DFT results

compound  space group  system  functional  remark  distance between Ir and its 3 nearest N neighbours [angstrom]  harmonic iridium–nitrogen stretch constant for the 3 closest nitrogen atoms [eV/Å²]  4th shortest Ir–N interatomic distance [angstrom]  Ir–N stretching force constant for the 4th nearest N atom [eV/Å²]
wurtzite GaN  P63mc  Ir on Ga's site, charge +2  GGA-PBEsol  from a small supercell, whose images affect the defect strongly  1.93  13.0  1.97  11.4